First-principles data

compound & space group & case & functional & result \\
\hline
CeK2CsCl6 & R3 & - & PBEsol & magnetic moment 0.1 Bohr magnetons per atom \\
Rh7Ti & Fm-3m & - & WC & density of electronic states g(E) within roughly 0.2 eV on either side of the Fermi level 0.880 states/eV per atom \\
MgCd7S8 & P3m1 & - & LDA & directionally averaged hole effective mass (harmonic mean) 0.378 m_e \\
beta-Ga2Se3 & Cc & +3% biaxial strain parallel to (010) & r²SCAN & E(ε) − E(0) 11.64 meV/atom; mean in-plane normal stress in the tension-positive convention 2.345 GPa \\
Na3HF2 & Immm & -1.6% uniaxial strain along [001] & r²SCAN & min. optical phonon freq. at Γ (imag. as negative) 163.4 cm^-1; average ε∞ 2.091; static refractive index n(0) averaged over directions 1.446 \\
Ta2GeC & P63/mmc & - & HSE06 & formation energy from the elements -0.6 eV atom⁻¹ \\
InNaLi2Cl6 & R3 & (10-10)-plane biaxial strain: -2.4%, cell clamped out of plane & HSE06 & calculated electronic band gap 5.2 eV \\
ordered Mg0.6Hg0.4Te & R3m & pressure: 4 GPa & LDA & V/N 30 Å^3/atom \\
VCuO3 & Cmcm & - & r²SCAN & V/N 14 Å^3/atom \\
CoLaH6 & R-3m & - & BLYP & V/N 9 Å^3/atom \\
wurtzite MgTe & P63mc & +1.5% biaxial strain in the (0001) plane & PBEsol & min. optical phonon freq. at Γ (imag. as negative) 37.76 cm^-1; lattice thermal conductivity (κxx + κyy + κzz)/3 at 300 K 9.466 W m-1 K-1; κph(300 K) perpendicular to the c axis 9.035 W m-1 K-1; κL along the c axis at 300 K 10.33 W m-1 K-1; Tr(κL)/3 at 300 K with zero isotopic mass variance 9.751 W m-1 K-1 \\
ZrSSe & P21/m & -0.75% biaxial strain parallel to (100) & HSE06+D3 & V/N 24 Å^3/atom \\